## monoclinic ZrO₂ (1̄11) surface without adsorbates, etch step Br2(g) → Br (on 1 O) + Br (on 1 Zr) (Br2 breaking its Br-Br bond), 1.33 nm² cell
r2SCAN+rVV10 results
remark: charges from the smooth valence density
Bader charge of the reacting Zr atom at the transition state: 2.65 e
Bader charge of the reacting O atom at the transition state: -1.01 e